Simulation summary

At the r²SCAN level, CuNi2Ge4 (R-3m) shows a mean Bader basin volume (Ni) of 12.4 Å³, a mean Bader basin volume (Cu) of 13.2 Å³ and a mean Bader basin volume (Ge) of 16.4 Å³. According to r²SCAN, SnIr2La2 (Immm) has a mean Bader basin volume (La) of 21.6 Å³, a mean Bader basin volume (Ir) of 25.3 Å³ and a mean Bader basin volume (Sn) of 25.0 Å³. At the r²SCAN level, YSF (P63/mmc) shows a mean Bader basin volume (Y) of 13.7 Å³, a mean Bader basin volume (S) of 32.3 Å³ and a mean Bader basin volume (F) of 13.3 Å³. According to r²SCAN, Ca2LaTaO6 (Pc) has a mean Bader basin volume (Ca) of 11.7 Å³, a mean Bader basin volume (La) of 18.3 Å³, a mean Bader basin volume (Ta) of 8.9 Å³ and a mean Bader basin volume (O) of 14.3 Å³. According to r²SCAN, Ga2Ni2Ca (P4/nmm) has a mean Bader basin volume (Ca) of 13.3 Å³, a mean Bader basin volume (Ni) of 17.0 Å³ and a mean Bader basin volume (Ga) of 17.4 Å³. According to r²SCAN, BaMg(SeO4)2 (R-3) has a mean Bader basin volume (Ba) of 24.3 Å³, a mean Bader basin volume (Mg) of 4.7 Å³, a mean Bader basin volume (Se) of 8.0 Å³ and a mean Bader basin volume (O) of 15.0 Å³. At the r²SCAN level, Bi4PtRh2 (Fdd2) shows a mean Bader basin volume (Rh) of 20.0 Å³, a mean Bader basin volume (Pt) of 21.7 Å³ and a mean Bader basin volume (Bi) of 26.1 Å³. According to r²SCAN, In6PdY (P4/mmm) has a mean Bader basin volume (Y) of 21.0 Å³, a mean Bader basin volume (Pd) of 21.5 Å³ and a mean Bader basin volume (In) of 25.7 Å³. At the r²SCAN level, GaLi3GeO5 (Pna21) shows a mean Bader basin volume (Li) of 3.0 Å³, a mean Bader basin volume (Ga) of 8.7 Å³, a mean Bader basin volume (Ge) of 7.9 Å³ and a mean Bader basin volume (O) of 16.1 Å³. At the r²SCAN level, InAuBaGe2 (I4mm) shows a mean Bader basin volume (Ba) of 26.8 Å³, a mean Bader basin volume (Au) of 26.7 Å³, a mean Bader basin volume (In) of 24.1 Å³ and a mean Bader basin volume (Ge) of 22.8 Å³. According to r²SCAN, Ir9Ta2Hf (P4/mmm) has a mean Bader basin volume (Hf) of 10.8 Å³, a mean Bader basin volume (Ta) of 11.1 Å³ and a mean Bader basin volume (Ir) of 16.3 Å³. According to r²SCAN, TiK3OF5 (Cm) has a mean Bader basin volume (K) of 19.7 Å³, a mean Bader basin volume (Ti) of 6.8 Å³, a mean Bader basin volume (O) of 18.4 Å³ and a mean Bader basin volume (F) of 16.1 Å³.